Calculated properties

V<sub>2</sub>Ca<sub>2</sub>SrO<sub>8</sub> in R-3 (at 300 K) was studied in r2SCAN, where its lattice contribution to the thermal conductivity equals 1.8 W/m-K, its lattice thermal conductivity κ<sub>pure</sub> of isotopically pure material equals 1.8 W/m-K, its polycrystalline lattice thermal conductivity (100 nm grain size) equals 1.6 W/m-K, its thermal diffusivity α (lattice only) equals 0.73 mm²/s, its isochoric volumetric heat capacity equals 2.42 MJ/(m³ K) and its heat-capacity-weighted mean anharmonic linewidth relative to frequency (%) equals 6.2. Zn<sub>2</sub>Rh<sub>3</sub>Hf in P-3m1 was studied in r2SCAN, where its resistivity ρ<sub>a</sub> at room temperature equals 9.4 μΩ cm and its ρ (I ∥ c) at room temperature equals 13 μΩ cm.